HSE06 at r²SCAN's lattice gives a pair made of a hydrogen interstitial and a native fluorine interstitial in calcium fluoride in #225 (charge state 0, C_3v symmetry) a d(H···F) from the defect H to the closest acceptor it faces of 1.323 Å and a F-H bond distance at the defect site of 0.987 Å.